[RPBE on rescaled PBEsol geometries] Ni in No. 225, isolated [110] nanowire with a diameter of 0.87 nm, made, 14 atoms per unit cell: maximum magnetic moment per atomic site = 0.75 μ_B, minimum local magnetic moment (negative if antiparallel to the largest) = 0.71 μ_B, sum of local magnetic moments per 14-atom cell = 10.22 μ_B
[r2SCAN] Ta2N in P-3m1, free-standing 1.15 nm diameter [2-1-10] nanowire, 24 atoms per repeat, as Ta16N8 (remark: magnetic here, unlike the bulk, perhaps spuriously): maximum magnetic moment per atomic site = 0.46 μ_B, minimum local magnetic moment (negative if antiparallel to the largest) = -0.40 μ_B, sum of local magnetic moments per 24-atom cell = 0.13 μ_B